Q: What does PBEsol give for a (101̄0)-oriented surface of NiAs-type BiNi in P6₃/mmc, No. 194 (3.6 Å film)?
A: The mean nearest-neighbor separation is 2.608 angstrom, the distance between the top and bottom atomic planes of the slab is 2.069 angstrom and the minimum distance between any two atoms is 2.581 angstrom.

Task: estimate the PBE result for a (001)-oriented surface of beta-NbNO (7.6 Å film).
Answer: CBM depth below vacuum 5.1 eV

Q: What does PBE give for cubic perovskite yttrium orthoaluminate?
A: The calculated E_gap is 2.9 eV.

Task: estimate the PBE result for a 2D sheet of 1T-titanium diselenide (1 layer).
Answer: density of states N(E) averaged over approximately E_F ± 0.2 eV 0.302 states/eV per atom

Task: estimate the PBEsol result for a film, in (001) orientation, of AlN (aluminum nitride) (about 10 Å thick, with B for the outermost Al).
Answer: density of states N(E) averaged over approximately E_F ± 0.2 eV 0.104 states/eV per atom

Task: estimate the revPBE+D3(BJ) result for Sn₃Se₅S in R3, No. 146 (remark: doubtful: it includes the strain energy of another functional's geometry).
Answer: formation enthalpy -0.4 eV atom⁻¹

Task: estimate the MACE-MPA-0 (machine-learned potential) result for Ge7Si5 in P3m1.
Answer: formation enthalpy 0.0 eV atom⁻¹

Task: estimate the PBE0@PBE result for a (100)-oriented surface of tetragonal hafnium oxide (7.2 Å film).
Answer: calculated smallest direct gap 6.396 eV
In the lab, bulk HfO2 (phase not stated) shows a smallest direct gap of 5.9 eV.

Q: What does PBE give for a (112̄0)-oriented surface of LiOsO₃ (lithium osmate) in R3̄c, No. 167 (7.6 Å film)?
A: The density of states N(E) averaged over approximately E_F ± 0.2 eV is 0.371 states/eV per atom.

Q: What does rev-vdW-DF2 give for a neutral Te vacancy in 2H-MoTe2 in P63/mmc (under -2% of biaxial strain in the (0001) plane, 24-atom cell, Te-rich)?
A: The defect formation enthalpy ΔH_f is 2.5 eV.

Q: What does AM05 give for a neutral Sn_Ge center (6-fold site) in SnGe₂N₄ in Imma, No. 74 (28-atom cell, from the pure elements) (remark: doubtful: it includes the strain energy of another functional's geometry)?
A: The defect formation enthalpy ΔH_f is 0.3 eV.

Q: What does PBE give for a neutral V_Mg center in Mg₂SSe in R3̄m, No. 166 (28-atom cell) (remark: doubtful)?
A: The total magnetic moment per cell is 0.145 Bohr magnetons and the maximum local spin moment is 0.018 Bohr magnetons.

Q: What does PBEsol give for Cu₃MgCd₂P₄ in P4̄2m, No. 111?
A: The mass per unit volume is 5.194 g cm⁻³, the mean nearest-neighbor separation is 2.420 angstrom, the cell length a is 5.692 angstrom, the lattice parameter c is 5.562 angstrom, the mean Cd–neighbor distance (8 nearest neighbors) is 2.728 angstrom and the mean Mg–neighbor distance (8 nearest neighbors) is 2.730 angstrom.

Q: What does PBE give for a neutral Ge_Hf center in scheelite hafnium germanate (24-atom cell)?
A: The mean radial shift ⟨Δr⟩ of the defect's first neighbours (negative if inward) is -0.026 angstrom and the maximum atomic displacement in the host lattice is 0.183 angstrom.

Task: estimate the PBEsol result for a (112̄0)-oriented surface of KMo₂AgC₂ in P6̄m2, No. 187 (9.3 Å film).
Answer: γ_surf 1.0 J/m2

Task: estimate the PBE result for a 2D sheet of Sn₂PtS₃Se₃ in Cm, No. 8 (2 layers).
Answer: harmonic mean of the directional hole effective masses 0.405 m₀